Relaxed structures from a DFT study of interstitial O near the interface of amorphous Al2O3 on amorphous In3GaZn2O8

They can include metastable forms and reference structures, such as a clean host or a free molecule. Learned potentials proposed many of the starting structures, and made any amorphous part.

A periodic cell (Al52Ga10In30O159Zn20, charge +1, net moment 1 μB), relaxed in HSE06:
271
Lattice="11 0 0 0 11 0 0 0 26.1985" pbc="T T T"
O 0.378 10.066 0.233
O 7.561 9.492 0.258
In 8.235 3.555 0.481
In 2.632 3.741 0.674
O 5.556 7.234 0.686
Zn 3.627 0.318 0.779
Zn 6.978 0.254 0.79
O 6.016 3.158 1.138
O 9.298 5.17 1.095
Ga 5.766 5.352 1.081
In 3.475 7.466 1.113
In 9.407 9.107 1.077
O 1.325 7.713 1.168
O 3.902 5.226 1.437
In 0.147 6.002 1.447
Zn 0.093 2.42 1.633
O 9.222 2.266 1.738
O 3.281 9.667 1.77
O 3.324 2.017 1.929
Zn 1.343 9.703 1.978
O 1.099 3.965 2.309
O 5.9 0.124 2.42
O 9.457 7.529 2.426
O 0.884 0.798 2.619
O 8.893 10.527 2.569
In 5.379 2.115 2.778
O 6.559 5.658 2.786
Zn 8.499 5.762 2.761
O 3.906 7.246 3.183
Zn 4.101 5.156 3.439
Ga 10.347 0.084 3.534
Ga 2.384 1.534 3.494
Zn 8.901 2.701 3.564
O 0.561 6.488 3.638
In 4.237 9.417 3.607
O 0.266 9.437 3.661
O 7.18 1.96 3.972
O 9.46 4.481 4.056
Ga 10.2 7.745 4.121
In 7.263 10.656 4.079
O 4.728 3.49 4.182
O 6.108 8.929 4.241
O 3.592 0.358 4.297
In 0.648 4.423 4.337
Zn 2.305 7.087 4.319
In 6.41 6.892 4.589
O 10.045 1.455 4.686
O 1.775 2.552 4.915
O 2.651 5.249 4.868
O 8.531 7.097 5
O 2.912 8.703 5.244
Zn 1.155 9.472 5.427
O 8.824 10.08 5.503
In 6.304 2.92 5.609
O 6.84 4.993 5.702
O 10.828 8.064 5.905
Zn 4.41 0.504 6.04
O 6.492 0.529 6.039
In 8.946 5.001 6.056
In 3.093 3.862 6.253
O 5.133 6.911 6.262
In 8.904 0.972 6.383
O 0.11 4.781 6.351
Zn 1.14 1.551 6.498
O 4.516 2.379 6.618
O 8.142 2.963 6.749
In 8.871 8.377 6.833
O 1.066 10.668 6.898
Zn 0.366 6.543 7.081
In 3.88 8.247 7.113
Zn 5.832 5.467 7.328
O 10.484 2.054 7.452
O 9.343 6.401 7.643
O 4.35 10.273 7.563
O 2.058 2.771 7.77
O 1.768 7.758 7.857
O 7.173 8.723 7.958
In 6.443 10.735 8.041
O 4.136 4.672 8.082
Ga 0.903 9.458 8.249
O 8.386 0.546 8.373
In 4.001 2.502 8.704
In 7.78 2.78 8.849
O 10.157 9.12 8.79
O 5.972 1.71 8.922
O 6.809 4.806 8.915
In 0.386 3.111 9.145
O 4.38 8.004 9.192
Zn 8.618 5.589 9.256
O 9.452 3.838 9.668
Zn 2.232 7.497 9.808
O 1.836 9.605 9.836
O 3.347 0.992 9.942
O 10.983 1.192 9.939
In 6.547 8.118 9.853
In 3.974 10.035 9.86
In 4.765 5.199 10.048
In 9.291 0.09 10.174
O 6.089 10.153 10.166
Ga 10.115 8.057 10.349
O 1.821 3.833 10.397
O 8.473 7.195 10.4
Zn 1.588 0.444 10.599
O 0.479 6.903 10.619
O 4.575 3.248 10.707
Zn 5.937 1.59 10.899
O 7.995 1.676 10.852
O 3.168 6.327 11.04
O 5.962 6.502 11.106
O 9.829 9.537 11.509
Ga 2.958 2.87 11.597
In 1.365 5.368 11.87
In 9.088 2.983 11.986
O 3.713 9.519 12.008
O 2.028 1.402 12.228
Zn 7.804 6.46 12.156
In 4.455 7.459 12.293
O 10.788 3.976 12.394
O 7.856 4.588 12.577
O 5.335 1.204 12.657
O 6.199 8.515 12.71
Zn 5.491 10.311 12.818
O 2.865 4.177 12.864
O 9.994 1.372 13.24
Ga 9.883 9.003 13.303
O 8.661 7.619 13.491
Ga 0.811 1.453 13.571
In 2.426 9.412 13.633
O 0.575 8.388 13.73
O 0.802 5.695 13.968
O 3.37 7.496 13.994
Al 10.894 4.233 14.124
Ga 5.885 2.057 14.158
O 5.644 3.893 14.231
O 7.707 2.436 14.335
Al 7.471 4.257 14.271
Zn 3.817 4.495 14.406
O 1.335 10.959 14.5
In 7.074 8.483 14.602
O 0.867 2.893 14.708
O 6.334 10.442 14.663
O 9.396 9.962 14.822
O 9.362 4.531 14.948
Al 0.681 7.094 14.945
In 9.102 1.097 15.181
O 7.219 5.733 15.34
O 3.003 9.367 15.691
O 10.139 7.257 15.848
O 5.238 1.583 15.859
O 4.006 5.771 15.93
Al 8.915 5.961 15.937
Al 3.589 7.624 15.85
O 5.567 7.683 15.945
O 1.868 6.868 16.192
Al 1.757 10.514 16.222
Al 6.114 0.071 16.271
O 2.959 3.525 16.255
Al 9.71 8.966 16.293
Al 5.725 5.862 16.413
Al 1.139 2.665 16.476
O 10.293 2.119 16.648
O 8.022 8.499 16.613
Al 2.326 5.191 16.703
O 7.789 0.452 16.758
O 1.893 1.133 16.843
Al 4.5 2.856 16.902
O 0.237 9.705 16.911
O 0.601 4.335 17.026
O 5.694 4.174 17.206
Al 9.707 3.589 17.45
O 5.447 9.856 17.363
O 8.82 5.157 17.503
Al 6.482 8.29 17.488
O 7.988 2.904 17.904
O 3.805 7.772 17.855
O 6.564 6.431 17.974
Al 7.187 4.463 18.168
O 2.529 10.26 18.16
Al 7.884 1.233 18.341
O 4.103 1.866 18.279
Al 4.036 9.431 18.317
O 2.506 5.32 18.45
Al 2.436 1.115 18.647
Al 0.796 9.632 18.646
O 1.381 2.599 18.792
Al 2.682 6.977 18.955
O 6.433 0.577 19.117
Al 1.073 4.394 19.095
O 10.169 3.533 19.216
O 1.309 8.028 19.17
O 6.794 8.585 19.235
O 10.138 9.13 19.284
O 9.308 0.914 19.354
O 0.757 0.229 19.542
O 0.02 5.788 19.466
Al 10.857 1.889 19.56
Al 7.216 6.863 19.688
Al 4.961 1.48 19.8
O 7.515 4.895 19.878
Al 10.66 7.482 19.929
Al 9.413 5.107 19.991
O 8.927 6.893 20.056
O 4.493 9.433 20.116
O 5.493 3.148 20.175
O 3.271 0.893 20.339
Al 6.356 10.045 20.275
Al 9.468 10.396 20.266
O 3.437 6.806 20.538
O 1.843 4.34 20.913
O 5.953 6.513 20.923
O 7.948 10.285 21.064
O 6.476 3.007 21.235
O 5.521 0.545 21.335
O 0.452 1.929 21.279
Al 4.793 7.848 21.276
Al 0.956 0.212 21.442
Al 6.186 4.801 21.399
Al 3.774 10.563 21.454
Al 2.967 5.516 21.643
O 0.157 7.463 21.641
O 2.079 9.85 21.562
O 9.833 4.687 21.66
O 10.403 10.452 21.74
O 6.105 8.917 21.932
Al 1.375 3.126 22.1
O 4.409 4.61 22.235
Al 6.593 1.607 22.433
Al 1.696 8.178 22.404
Al 0.116 5.789 22.531
O 3.608 8.25 22.604
Al 7.533 9.611 22.638
O 8.233 2.324 22.828
O 1.889 6.311 22.803
O 7.226 4.974 22.92
O 2.776 2.457 23.022
Al 8.849 4.186 23.05
O 3.965 10.936 23.265
O 1.014 0.45 23.437
O 0.621 4.056 23.354
Al 10.444 10.042 23.435
O 6.937 0.068 23.527
Al 4.173 3.426 23.538
O 8.96 8.949 23.459
O 5.597 2.392 23.729
O 9.816 5.928 23.782
Al 2.649 0.887 23.866
O 0.728 8.836 23.873
O 4.975 6.417 24.195
Al 4.102 7.88 24.234
Al 6.553 5.817 24.32
Al 5.365 10.774 24.338
Al 8.707 1.663 24.386
Al 9.229 7.431 24.41
O 9.861 0.345 24.617
O 9.384 3.427 24.704
O 5.33 9.089 24.83
O 7.536 7.194 24.862
Al 0.131 3.844 25.006
O 4.034 3.383 25.325
Al 0.572 0.589 25.376
O 2.781 8.037 25.37
O 2.382 0.598 25.543
Al 5.681 2.522 25.61
Al 0.994 8.416 25.635
O 7.491 1.802 25.676
O 6.659 4.723 25.697
O 5.198 0.727 25.834
O 10.238 7.805 25.798
O 0.497 2.312 25.88
Al 6.511 8.253 25.851
O 1.072 4.932 26.013

A periodic cell (Al104Ga20In60O317Zn40), relaxed in HSE06:
541
Lattice="11 11 0 -11 11 0 0 0 26.1985" pbc="T T T"
O -3.459 9.418 0.247
O 7.585 9.563 0.229
O 0.366 10.057 0.215
O 0.347 21.069 0.211
In -2.693 3.526 0.374
In -2.845 14.529 0.506
O -5.454 7.131 0.62
In 2.645 3.774 0.657
O 5.55 7.371 0.69
In 2.606 14.738 0.679
Zn -4.029 11.184 0.826
Zn -7.428 11.316 0.772
Zn 3.646 11.347 0.779
Zn 6.959 11.296 0.817
O -1.726 5.178 1.022
Ga -5.242 5.259 1.075
In 3.455 7.523 1.111
O 1.312 7.705 1.137
In -1.611 9.065 1.089
O -4.978 14.052 1.079
O -1.704 16.119 1.101
Ga -5.223 16.525 1.075
In 3.474 18.441 1.101
O 1.319 18.718 1.149
In -1.6 20.115 1.086
O 6.006 14.21 1.162
O 3.927 5.27 1.397
In 0.141 5.986 1.424
O 3.883 16.207 1.442
In 0.123 17.012 1.444
Zn 0.101 2.416 1.606
Zn 0.05 13.433 1.625
O -1.776 2.268 1.711
O -7.722 9.653 1.748
O -1.814 13.238 1.729
O 3.275 9.692 1.765
O -7.687 13.024 1.905
O 3.317 13.033 1.932
Zn -9.657 9.694 1.963
Zn 1.34 9.737 1.961
O 1.095 3.985 2.265
O 1.074 14.961 2.294
O -1.518 7.475 2.415
O -5.122 11.083 2.445
O 5.874 11.146 2.43
O -1.527 18.513 2.41
O -2.134 10.487 2.566
O 8.877 10.513 2.596
O -10.112 11.798 2.577
O 0.871 11.796 2.574
Zn -2.504 5.716 2.73
O -4.439 5.659 2.767
In -5.618 13.092 2.76
In 5.37 13.138 2.793
O -4.44 16.705 2.776
Zn -2.492 16.741 2.766
O -7.081 7.259 3.154
O 3.92 7.271 3.159
Zn 4.153 5.168 3.418
Zn 4.129 16.177 3.443
Zn -2.103 2.702 3.544
Ga -0.668 11.08 3.494
Ga 10.353 11.096 3.508
Ga -8.626 12.539 3.479
Ga 2.353 12.536 3.483
O 0.597 6.492 3.617
In -6.716 9.434 3.578
O 0.26 9.437 3.638
In 4.267 9.441 3.599
Zn -2.106 13.696 3.566
O 0.576 17.498 3.62
O 0.268 20.445 3.646
O -1.527 4.484 4.029
O -3.822 12.941 3.955
O 7.181 12.964 3.96
Ga -0.776 7.72 4.12
O -6.229 14.495 4.136
O -1.548 15.479 4.055
Ga -0.786 18.745 4.121
O -4.851 8.911 4.214
O 6.145 8.943 4.21
In -3.734 10.682 4.17
In 7.274 10.706 4.163
O 4.749 14.514 4.199
In 0.676 4.427 4.312
Zn 2.337 7.091 4.315
O -7.455 11.34 4.283
O 3.527 11.342 4.298
In 0.659 15.428 4.328
Zn 2.324 18.098 4.304
O -0.946 1.474 4.63
In -4.544 6.886 4.593
In 6.449 6.923 4.616
O -0.949 12.457 4.624
O 2.702 5.255 4.833
O 2.671 16.265 4.85
O 1.788 2.576 4.886
O 1.781 13.574 4.893
O -2.436 7.126 5.006
O -2.445 18.14 5.003
O -8.048 8.697 5.228
O 2.947 8.697 5.243
Zn 1.189 9.488 5.392
Zn 1.198 20.487 5.398
O -2.178 10.159 5.6
O 8.822 10.166 5.612
In -4.691 13.89 5.602
In 6.324 13.882 5.63
O -4.116 4.99 5.692
O -4.138 16.002 5.689
O -0.149 8.093 5.897
O -0.152 19.099 5.899
Zn -6.667 11.512 6.046
O -4.651 11.489 5.995
O 6.354 11.496 5.998
In -2.012 4.962 6.065
Zn 4.333 11.511 6.051
In -2.031 15.963 6.08
In 3.121 14.879 6.234
In 3.097 3.901 6.261
O 0.146 4.854 6.288
O -5.835 6.918 6.258
O 5.169 6.944 6.281
O 0.122 15.852 6.303
Zn 1.164 1.592 6.524
In -1.846 12.036 6.489
In 9.164 12.037 6.498
Zn 1.16 12.588 6.527
O -6.487 13.407 6.596
O 4.525 13.391 6.616
O -2.893 13.939 6.746
O -2.876 2.938 6.759
In -2.109 8.392 6.838
O -9.839 10.659 6.88
O 1.156 10.655 6.878
In -2.107 19.404 6.853
Zn 0.385 6.572 7.075
In -7.101 8.242 7.113
In 3.892 8.26 7.134
Zn 0.379 17.572 7.069
Zn -5.135 5.463 7.314
Zn -5.145 16.466 7.319
O -0.399 2.051 7.487
O -0.408 13.047 7.482
O -1.637 6.398 7.643
O -6.678 10.274 7.59
O 4.32 10.291 7.607
O -1.654 17.406 7.645
O 2.126 2.809 7.767
O 2.128 13.81 7.757
O 1.79 7.76 7.869
O 1.793 18.755 7.86
O -3.82 8.722 7.961
O 7.177 8.736 7.974
In -4.554 10.739 7.992
In 6.448 10.753 8.004
O 4.16 4.712 8.085
O 4.17 15.704 8.076
Ga 0.93 9.464 8.227
Ga 0.934 20.459 8.224
O -2.636 11.542 8.398
O 8.369 11.549 8.412
In -6.991 13.515 8.697
In 4.005 13.521 8.703
O -0.819 9.127 8.786
In -3.227 13.764 8.845
O -0.814 20.116 8.776
O -4.177 4.81 8.918
O -5.045 12.7 8.914
O 5.956 12.706 8.93
In 7.776 13.767 8.854
O -4.187 15.808 8.922
In 0.359 2.992 9.12
In 0.362 13.993 9.109
O -6.619 8.007 9.208
O 4.371 8.028 9.227
Zn -2.366 5.582 9.251
Zn -2.376 16.582 9.254
O -1.573 3.827 9.721
O -1.575 14.826 9.707
Zn 2.257 7.513 9.821
O -9.171 9.623 9.837
O 1.83 9.637 9.836
In -7.033 10.07 9.841
Zn 2.253 18.497 9.81
In -4.448 8.13 9.858
In 6.547 8.144 9.872
In 3.965 10.094 9.861
O -7.705 12.024 9.958
O 3.284 12.05 9.99
In 4.796 16.203 10.037
In 4.796 5.205 10.052
O -4.921 10.158 10.162
O 6.075 10.172 10.176
In -1.741 11.085 10.195
In 9.256 11.094 10.214
O -0.108 1.28 10.325
Ga -0.87 8.055 10.341
O -0.116 12.285 10.321
Ga -0.869 19.049 10.334
O 1.78 3.777 10.393
O -2.513 7.19 10.403
O 1.789 14.758 10.389
O -2.518 18.192 10.401
O 0.505 6.918 10.633
O 0.503 17.906 10.629
Zn -9.45 11.43 10.653
Zn 1.532 11.427 10.668
O -6.417 14.252 10.703
O 4.592 14.258 10.71
Zn -5.062 12.616 10.906
Zn 5.941 12.645 10.93
O -3.044 12.671 10.878
O 7.956 12.681 10.895
O 3.183 6.319 11.05
O 3.184 17.307 11.039
O -5.014 6.5 11.12
O 5.977 6.515 11.131
O -1.183 9.513 11.52
O -1.182 20.509 11.513
Ga -8.047 13.832 11.568
Ga 2.959 13.802 11.564
In 1.381 5.341 11.849
In 1.389 16.323 11.844
In -1.818 2.986 11.89
In -1.818 13.974 11.875
O -7.287 9.512 12.001
O 3.699 9.54 12.018
Zn -3.173 17.414 12.147
Zn -3.167 6.419 12.151
In -6.535 7.463 12.278
In 4.45 7.488 12.288
O 2.085 12.34 12.31
O -8.909 12.361 12.291
O -0.189 4.013 12.432
O -0.182 14.991 12.418
O -3.081 4.556 12.619
O -3.086 15.548 12.588
O -4.793 8.524 12.712
O 6.19 8.552 12.717
O -5.663 12.202 12.668
O 5.327 12.228 12.694
O 2.877 4.153 12.842
Zn -5.5 10.315 12.798
Zn 5.489 10.339 12.809
O 2.874 15.126 12.841
O -0.999 1.414 13.291
Ga -1.102 8.976 13.307
O -0.994 12.407 13.294
Ga -1.119 19.967 13.298
O -2.323 7.588 13.507
O -2.351 18.593 13.499
Ga 0.824 1.451 13.58
In -8.573 9.407 13.62
Ga 0.823 12.453 13.598
O 0.603 8.398 13.74
In 2.443 9.459 13.668
O 0.578 19.37 13.738
O 0.856 5.687 14.002
O 3.386 7.538 14.011
O 0.85 16.672 13.997
O 3.383 18.493 13.987
Al -0.082 15.223 14.142
Al -0.067 4.231 14.158
Ga -5.109 13.049 14.168
Ga 5.88 13.048 14.213
O -5.341 14.887 14.22
Al -3.503 4.22 14.296
O 5.655 14.891 14.261
Al -3.5 15.224 14.273
Zn 3.833 4.489 14.374
O -3.306 13.422 14.431
Zn 3.818 15.477 14.378
O -9.684 10.933 14.503
O 7.689 13.421 14.453
In -3.901 8.492 14.591
In 7.08 8.505 14.597
O 1.332 10.972 14.573
O 0.91 2.887 14.725
O -4.646 10.44 14.665
O 6.323 10.458 14.686
O 0.896 13.892 14.741
O -1.586 9.946 14.827
O 9.382 9.938 14.813
Al 0.726 7.101 14.948
O -1.578 4.502 15.041
O -1.604 15.508 14.991
Al 0.696 18.078 14.951
In -1.879 12.091 15.198
In 9.125 12.089 15.2
O -3.742 5.701 15.366
O -3.763 16.704 15.351
O -7.98 9.358 15.684
O 3.03 9.387 15.737
Al -7.398 7.615 15.835
O 4.023 5.768 15.911
O -0.815 7.266 15.858
Al 3.612 7.637 15.859
O -5.406 7.669 15.937
O -5.758 12.568 15.872
O 5.229 12.579 15.933
O 4.018 16.763 15.914
O -0.849 18.242 15.857
Al -2.05 5.982 15.952
O 5.583 7.681 15.952
Al -2.074 16.946 15.951
O 1.899 6.884 16.212
Al -9.232 10.5 16.207
O 1.882 17.865 16.207
O 2.979 3.521 16.273
Al -1.254 8.971 16.303
Al 1.792 10.538 16.277
Al -4.867 11.064 16.272
Al 6.13 11.071 16.3
O 2.981 14.526 16.28
Al -1.286 19.953 16.286
Al 5.74 5.849 16.406
Al -5.262 5.853 16.395
Al 1.185 2.653 16.49
Al 1.173 13.653 16.499
O -2.943 8.473 16.613
O 8.03 8.486 16.619
O -0.656 2.093 16.669
Al 2.355 5.196 16.693
O -0.666 13.087 16.685
Al 2.344 16.185 16.703
O -3.191 11.423 16.776
O 7.811 11.426 16.782
O -9.062 12.113 16.831
O 2 12.158 16.9
Al -6.487 13.843 16.911
O 0.244 20.697 16.894
O 0.626 4.337 17.021
O 0.262 9.729 16.953
Al 4.517 13.88 16.953
O 0.617 15.317 17.057
O -5.299 15.165 17.215
O 5.713 15.19 17.23
Al -1.243 3.611 17.381
O -5.532 9.839 17.36
O 5.468 9.862 17.399
Al -1.278 14.572 17.447
O -2.124 5.192 17.537
Al -4.488 8.276 17.477
Al 6.491 8.281 17.494
O -2.169 16.144 17.523
O -7.18 7.752 17.847
O 8.023 13.919 17.828
O 3.826 7.773 17.871
O -3.003 13.888 17.902
O -4.402 6.416 17.961
O -4.43 17.421 17.976
Al -3.753 4.487 18.11
O -8.458 10.235 18.157
O 2.563 10.289 18.23
Al -3.804 15.449 18.168
Al -6.949 9.411 18.302
Al 4.055 9.428 18.345
Al -3.107 12.218 18.349
Al 7.899 12.261 18.331
O -6.883 12.85 18.289
O 2.526 5.322 18.444
O 4.178 13.054 18.451
O 2.512 16.309 18.455
Al -8.549 12.091 18.636
Al 0.798 20.621 18.625
Al 0.816 9.642 18.692
Al 2.517 12.164 18.722
O 1.405 2.591 18.76
O 1.396 13.591 18.842
Al 2.67 17.973 18.931
Al 2.696 6.976 18.962
Al 1.094 4.39 19.076
O -4.561 11.562 19.124
Al 1.061 15.389 19.086
O 1.294 19.016 19.143
O -0.812 3.526 19.175
O 1.321 8.024 19.184
O -4.203 8.559 19.23
O 6.786 8.576 19.246
O 6.45 11.648 19.152
O -0.828 14.519 19.22
O -0.858 9.115 19.304
O 9.315 11.921 19.347
O -0.868 20.125 19.255
O -1.692 11.902 19.373
O 0.006 16.782 19.45
Al -0.13 1.884 19.514
O 0.036 5.777 19.465
O -10.233 11.225 19.504
O 0.754 11.222 19.598
Al -0.137 12.875 19.578
Al -3.804 6.833 19.683
Al -3.794 17.85 19.693
Al -6.037 12.457 19.81
O -3.518 4.79 19.865
Al -1.579 5.072 19.949
Al -0.346 7.463 19.924
O -3.495 15.874 19.884
Al -0.353 18.476 19.909
O -2.091 6.84 20.034
Al 5.058 12.594 19.959
Al -1.596 16.096 19.979
O -2.083 17.883 20.044
O -6.503 9.409 20.105
O 4.501 9.418 20.14
Al 9.465 10.391 20.238
O -5.526 14.126 20.206
Al -4.645 10.015 20.266
Al 6.356 10.048 20.28
Al -1.527 10.386 20.282
O -7.734 11.869 20.34
O 3.331 11.936 20.405
O 3.452 6.799 20.547
O 3.392 17.809 20.529
O 1.871 4.326 20.892
O -5.096 6.434 20.862
O 5.956 6.498 20.939
O 5.899 13.892 20.948
O 1.784 15.349 20.921
O 7.957 10.263 21.045
O -3.058 10.252 21.061
O 0.463 1.924 21.239
Al -6.218 7.801 21.257
Al 4.809 7.846 21.294
O -5.485 11.507 21.334
O 0.416 12.926 21.31
O -4.541 13.987 21.264
Al 6.115 15.685 21.311
Al -7.233 10.527 21.444
Al -10.036 11.206 21.405
O 5.556 11.437 21.376
Al -4.82 15.786 21.42
O -8.931 9.827 21.534
Al 3.776 10.549 21.477
Al 0.931 11.213 21.5
O -1.169 4.66 21.625
Al 2.972 5.51 21.648
O 0.137 7.455 21.637
O 2.069 9.857 21.569
Al 2.91 16.527 21.632
O 0.145 18.457 21.621
O 10.413 10.443 21.699
O -1.201 15.687 21.658
O -0.619 10.438 21.773
O -4.886 8.843 21.904
O 6.128 8.894 21.968
Al 1.391 3.11 22.071
Al 1.331 14.136 22.116
O 4.334 15.607 22.186
O 4.407 4.604 22.265
Al 6.493 12.752 22.282
Al 1.685 8.176 22.398
Al -4.41 12.563 22.444
Al 1.684 19.17 22.39
Al 0.108 5.771 22.512
Al 0.083 16.791 22.528
O -7.398 8.231 22.585
O 3.606 8.28 22.597
Al -3.484 9.566 22.628
Al 7.544 9.637 22.637
O 8.157 13.332 22.683
O -3.832 4.876 22.818
O 1.883 6.316 22.784
O -2.778 13.296 22.834
O 1.858 17.313 22.814
Al -2.183 4.125 22.974
O -8.221 13.424 22.999
O 2.733 13.478 23.036
O -3.801 15.961 22.958
Al -2.171 15.184 23.06
O 0.644 4.053 23.315
O -7.056 10.891 23.258
O 3.97 10.976 23.278
O -9.999 11.433 23.4
O 1.019 11.448 23.45
O 0.571 15.066 23.363
O -2.027 19.952 23.428
Al -0.544 21.039 23.395
O -2.07 8.906 23.467
Al -0.597 10.004 23.457
O -4.096 11.009 23.51
Al -6.828 14.387 23.537
Al 4.127 14.455 23.523
O 7.035 11.142 23.557
O -5.417 13.339 23.733
O 5.568 13.427 23.677
O -1.193 5.902 23.753
O -1.217 16.939 23.774
O 0.71 8.823 23.864
Al -8.368 11.858 23.852
Al 2.646 11.91 23.886
O 0.726 19.828 23.857
O -6.05 6.35 24.121
Al -4.479 5.733 24.241
O 4.98 6.486 24.21
Al -6.915 7.817 24.21
Al 4.118 7.96 24.234
Al 8.516 12.501 24.235
Al -5.656 10.696 24.326
Al 5.404 10.88 24.325
Al -4.452 16.859 24.343
Al -1.789 7.382 24.407
Al -2.287 12.662 24.399
Al -1.779 18.451 24.401
O 9.825 11.338 24.542
O -1.645 3.379 24.589
O -1.149 11.328 24.612
O -1.656 14.432 24.712
O -3.484 7.092 24.825
O -5.667 9.007 24.794
O 5.348 9.181 24.802
O -3.473 18.256 24.848
Al 0.097 3.82 24.95
Al 0.09 14.854 25.023
Al 0.519 0.593 25.346
O -6.972 14.335 25.317
O 4.008 14.415 25.308
O 2.785 8.096 25.358
Al 0.562 11.587 25.375
O 2.774 19.004 25.351
O -8.662 11.591 25.524
O -4.402 4.582 25.58
Al 0.982 8.418 25.626
O 2.37 11.625 25.561
O 7.466 12.819 25.644
Al -5.357 13.396 25.61
Al 5.697 13.635 25.591
Al 0.983 19.41 25.624
O -3.525 12.738 25.657
O 0.446 2.304 25.846
O -0.78 7.794 25.782
Al -4.49 8.17 25.821
Al 6.519 8.341 25.823
O -5.834 11.632 25.823
O 5.193 11.812 25.823
O -4.321 15.848 25.776
O -0.773 18.804 25.793
O 0.456 13.311 25.868
O 1.048 4.909 25.968
O 1.052 15.938 26.009
